First-principles data

Calculations on Mo2InGaO6 (Pm) with SCAN (remark: doubtful: it includes the strain energy of another functional's geometry) yield a formation energy of -1.6 eV per atom.